Computed values

BaAg2GeSe4 in I222, Sb on Ge's site, in the growth that favours it most
functional: r2SCAN+rVV10 with HSE06 band edges
formation energy for EF in the middle of the band gap: 0.69 eV

chalcopyrite silver gallium disulfide, europium dopant on a silver site (Eu_{Ag}), in the growth regime where the defect forms most readily
functional: r2SCAN with HSE06 band edges
remark: further charges may be stable
formation energy for EF in the middle of the band gap: 1.19 eV

GeSb2Te4 in R3m, Pm on Sb's site, site 3a at 0 0 0.48, in the growth that favours it most
functional: r2SCAN+rVV10 with HSE06 band edges
formation energy for EF in the middle of the band gap: 0.56 eV

In₂Sc₄O₉ in P3̄c1, No. 165, indium interstitial (Inᵢ), in the growth regime where the defect forms most readily
functional: r2SCAN with HSE06 band edges
remark: further charges may be stable
formation energy for EF in the middle of the band gap: 2.70 eV

lutetium aluminium garnet in Ia3̄d, No. 230, chlorine dopant on an oxygen site (Cl_{O}), in the growth regime where the defect forms most readily
functional: r2SCAN with HSE06 band edges
formation energy for EF in the middle of the band gap: 1.81 eV

Nb₂Mg₄O₉ in P3̄c1, No. 165, magnesium interstitial (Mgᵢ), in the growth regime where the defect forms most readily
functional: r2SCAN with HSE06 band edges
remark: further charges may be stable
formation energy for EF in the middle of the band gap: -0.59 eV

BeCd₃Te₄ in P4̄3m, No. 215, vacant cadmium site (Va_{Cd}), in the growth regime where the defect forms most readily
functional: r2SCAN+rVV10 with HSE06 band edges
remark: further charges may be stable
formation energy for EF in the middle of the band gap: 0.70 eV

ZnBe3Se4 in P-43m, N on Se's site, in the growth that favours it most
functional: r2SCAN with HSE06 band edges
formation energy for EF in the middle of the band gap: 1.23 eV